Simulation summary

crystal; space group; system; method; remark; result
rhombohedral Y5Sc3As8; R-3m, no. 166; neutral Y monovacancy (site 1 of 3), 32-atom cell, from the pure elements; MS1; doubtful: it includes the strain energy of another functional's geometry; defect formation energy 6.47 eV
orthogersdorffite (nickel sulfarsenide); -; (010) surface, 5.6 Å film; DFT-LDA; doubtful: it includes the strain energy of another functional's geometry; surface energy γ 1.05 J m⁻²